Calculations on CsNO3 (space group Pmmn) with HSE06 hybrid DFT yield a calculated band gap of 5.14 eV.
Calculations on nitratine (nitrate of soda) with HSE06 hybrid DFT yield a calculated band gap of 5.20 eV.
With HSE06 hybrid DFT, we obtain for arsenopyrite-type RuAsS a calculated band gap of 1.55 eV. In the lab, RuAsS (P21/c) shows an optical gap of 1.2 eV (arsenopyrite type, 298 K, approximate, diffuse reflectance).
Calculations on Li3SbSe4 (space group Pmn21) with r²SCANh yield a calculated band gap of 2.52 eV.
Calculations on Sb2AsSe2 (space group C2/m) with HSE06 hybrid DFT yield a calculated band gap of 0.36 eV.
Calculations on Bi2In2Se5 (space group P3m1, trigonal) with G0W0 with spin-orbit coupling yield a calculated band gap of 0.43 eV.
With HSEsol, we obtain for MgZnS2 (space group P-4m2, tetragonal) a calculated band gap of 3.72 eV.
With DD-r²SCANH with spin-orbit coupling, we obtain for Mg2CdZnS4 (space group Pmn21, orthorhombic) a calculated band gap of 4.40 eV.
Calculations on Pb3Ti2O7 (space group Cmc21, orthorhombic) with HSE06 hybrid DFT yield a calculated band gap of 3.56 eV.
With r2SCAN meta-GGA, we obtain for Sc2SeS2 (space group Immm) a calculated band gap of 1.57 eV.
Calculations on CuAlP2Se6 (space group R3) with HSE06 hybrid DFT yield a calculated band gap of 1.89 eV.
Calculations on ThSbN (space group C2/m, monoclinic) with HSE06 hybrid DFT yield a calculated band gap of 0.00 eV.
With r2SCAN meta-GGA, we obtain for Tl2CuBr4 (space group P4/mmm, tetragonal) a calculated band gap of 0.96 eV.
With HSE06 hybrid DFT, we obtain for Ba4ZrN4 (space group P-1, triclinic) a calculated band gap of 1.81 eV.
Calculations on cadmium metagermanate ilmenite (space group R-3, rhombohedral) with HSE06+D3 yield a calculated band gap of 3.55 eV.
With r²SCAN+U, we obtain for SrV2(AsO4)2F2 (space group P1, triclinic) a calculated band gap of 1.72 eV.